Crystal & Space group & Method & Bulk modulus [GPa] & measured \\
\hline
hexagonal ordered U2W0.5Mo0.5 & P6/mmm & LDA & 212 & - \\
monoclinic NaCaTi2W2Co4GeAs5 & Pm & r²SCAN & 105 & - \\
hexagonal Cu3Co2GaO6 & P6_3/mcm & r2SCAN+U & 190 & - \\
DyTaB4 & P6/mmm & r²SCAN & 236 & - \\
Ca4Cu5O10 & Cmme & r2SCAN+U & 115 & - \\
orthorhombic Sc2HfSe4 & Cmmm & r²SCAN & 67 & - \\
tetragonal ReGaGe & P4/nmm & r2SCAN+rVV10 & 210 & - \\
tetragonal MgNiO2 & P4/mmm & r2SCAN+U & 189 & - \\
orthorhombic Sr2LaAlGe2O9 & Cmcm & r²SCAN & 85 & - \\
CsDyCdSe3 & Cmcm & r2SCAN+rVV10 & 28 & - \\
hexagonal Sc2TlC & P6_3/mmc & r²SCAN & 89 & - \\
triclinic KMg3AlSi3O10(OH)2 & P1 & r²SCAN & 52 & KMg3AlSi3O10(OH)2 (phlogopite, C2/m): bulk modulus = 58.5 GPa \\
hexagonal BaCuGe & P6_3/mmc & PBEsol & 52 & - \\
orthorhombic Mn2HS & Cmcm & r²SCAN & 28 & - \\
cubic MgIr8Al7 & Pm-3m & r²SCAN & 242 & - \\
trigonal LaMg2Bi2 & P-3m1 & r2SCAN+rVV10 & 47 & - \\